Simulation summary

Task: estimate the DFT-LDA result for orthorhombic potassium metaaluminate (+1.6% isotropic strain within the (001) plane) (remark: doubtful).
Answer: hole mass (harmonic mean over directions) 3.616 m_e

Task: estimate the PET-OMat-S (machine-learned potential) result for Cd2Ga2O5 (R3m) (+3.6% shear strain between [0001] and [11-20]).
Answer: energy relative to the unstrained cell 1.439 meV/atom and shear stress 0.929 GPa